DFT results

TaN(001)–amorphous HfO2–TaN(001) junction with O added at an areal density of 4.8 nm⁻², interstitial H (3.2 Å into the electrode from the electrode's outer plane; nearest its centre are H at 0.0 Å, Ta at 1.7 Å and Ta at 1.8 Å) in a stack
functional: PBEsol on r2SCAN geometries
remark: atoms' shifts narrowly missed their lab check; one small model of the interface; the stack has a lower, rebuilt form
initial-state N 1s binding-energy shift caused by the defect (one atom 2.3 Å from the defect's centre): -0.18 eV
initial-state Ta 4f binding-energy shift caused by the defect (one atom 2.6 Å from the defect's centre): 0.00 eV
initial-state Ta 4f binding-energy shift caused by the defect (one atom 3.0 Å from the defect's centre, the lower in value of 2 sorts there): -0.42 eV
initial-state Ta 4f binding-energy shift caused by the defect (one atom 3.0 Å from the defect's centre, the higher in value of 2 sorts there): -0.09 eV
initial-state Ta 4f binding-energy shift caused by the defect (one atom 3.2 Å from the defect's centre): 0.11 eV
initial-state N 1s binding-energy shift caused by the defect (one atom 3.4 Å from the defect's centre, the lower in value of 2 sorts there): -0.04 eV

Pd2Si (space group P-62m, No. 189), Be_Pd, lowest-energy inequivalent site
functional: RPBE on r2SCAN geometries
remark: not checked against measurements
solution energy (against bulk Be and bulk Pd): 1.00 eV

AlAs (space group F-43m, No. 216), tensile loading in the [210] direction, uniaxial stress state
functional: r2SCAN
volume change (at 1% tensile strain): 0.5 %
volume change (at 2.5% tensile strain): 1.1 %
volume change (at 5% tensile strain): 2.3 %
volume change (at 7.5% tensile strain): 3.3 %
volume change (at 10% tensile strain): 4.5 %
volume change (at 12.5% tensile strain): 5.4 %

amorphous 3:2:1 indium-gallium-zinc oxide, O atom (bonded to 4 In; 3.16 Å from the defect) at an O vacancy holding one H (charge +1; as H on metal; the missing O was bonded to 2 In and 1 Ga; nearest metals In at 1.9 Å, In at 2.1 Å, Ga at 2.7 Å, Ga at 3.1 Å and Ga at 3.4 Å)
functional: LAK on r2SCAN geometries
remark: such values missed their lab check; a learned potential made the glass
quadrupole coupling C_Q of ¹⁷O: -1.23 MHz

amorphous InGaZnO4 with 6.9 OH per nm², band of the antisymmetric Zn-O stretch of O bonded to Hf and two Zn (one mode per cell) at the reacting site after the step O-H* + O-HfCl3* → (O)2HfCl2* + HCl (earlier: HfCl4 binds at O-H and loses Cl as HCl), 1.2 nm² cell
functional: PBEsol
remark: not checked against measurements; one small patch, and a learned potential made the glass; the product may have lower forms; less sure, as it couples to atoms that were held; rough, from few k-points
infrared intensity (per cell, summed over both in-plane directions): 230 km/mol

amorphous 5:1:3 indium-gallium-zinc oxide, O atom (of a hydroxyl; neighbours In at 2.20 Å (which has 5 O), In at 2.21 Å (6 O), Zn at 2.38 Å (5 O); H at 0.965 Å; 0.97 Å from the defect) at interstitial H (charge -1; as a hydroxyl; nearest metals Zn at 2.6 Å, Zn at 2.6 Å, In at 2.6 Å, In at 2.6 Å and Ga at 2.7 Å)
functional: r2SCAN
remark: not checked against measurements; a learned potential made the glass; metals trap two of the electrons, and in HSE06 such forms are almost never as stable as charge +1; includes a lasting rearrangement of the glass; without the cell's charged background, about 0.2 eV higher per unit of positive charge; with the core hole its sign may differ
initial-state O 1s binding-energy shift (relative to its element's mean in the defect-free film): 0.56 eV
initial-state O 1s binding-energy shift (relative to the same atom without the defect): 0.67 eV

reaction Cu(C2H4)* → Cu* + C2H4* on Al/Cu-terminated θ-CuAl2(101)
functional: optB88-vdW//rev-vdW-DF2
remark: this method puts whole depositions too far uphill
reaction energy (each species adsorbed separately): 0.00 eV

R3m-structured InGaZnO4 with 7.7×10²⁰ La atoms per cubic centimeter in place of 6.25% of its Zn atoms, crystalline, Ga and Zn in distinct layers, ordered neutral dopants, lattice constants fixed at pristine r2SCAN values, SOC neglected
functional: TASK on r2SCAN geometries
remark: not checked against measurements
band velocity relative to the undoped band's (corrected for the array's band folding, at the Fermi surface): 0.99
spectral weight kept by the unfolded band (at the Fermi surface): 97 %
share of the band on La (at the Fermi surface): 0.5 %
share of the band on the replaced atom before doping (at the Fermi surface): 0.5 %

clean (10-10)-oriented slab of wurtzite ZnO, ligand transfer O* + TiF4 → O-TiF3* + F*, which hands F to a top Zn atom (originally bonded to 3 O), 1.34 nm² slab cell
functional: rev-vdW-DF2//r2SCAN+rVV10
remark: not checked against measurements; a higher saddle may lie on the way; includes a rearrangement of the surface; the ligand ends on another atom; the saddle may be that of another motion
reverse barrier: 0.83 eV

gaseous ZrCl2F2
functional: ωB97X-D3(BJ)
dipole moment: 0.12 D

wurtzite AlN, Tc_Al, charge -2, spin 2, about Cs symmetry, nucleus: N with 4 Al at 1.87 to 1.91 Å, 3.4 Å from the atom with the most spin, mean of 2 alike
functional: HSE06
principal ¹⁴N hyperfine value (smallest in size): 2.27 MHz
principal ¹⁴N hyperfine value (middle in size): 2.31 MHz
principal ¹⁴N hyperfine value (largest in size): 3.40 MHz
core-polarization part of the isotropic ¹⁴N hyperfine coupling: -0.22 MHz

Ru(0001) (clean), band of the symmetric C-H stretch of CH3 bonded to N (mixed with the symmetric C-H stretch of CH2 bonded to N and Ru; one mode per cell) at the reacting site after the step NMe2* → MeN=CH2* + H* (earlier: NMe2 is adsorbed alone), 1.0 nm² per periodic cell
functional: r2SCAN+rVV10
remark: such values missed their lab check in r2SCAN+rVV10; the product may have lower forms
harmonic wavenumber: 2933 cm-1
anharmonic wavenumber (Morse estimate): 2798 cm-1
harmonic wavenumber with D in place of H: 2106 cm-1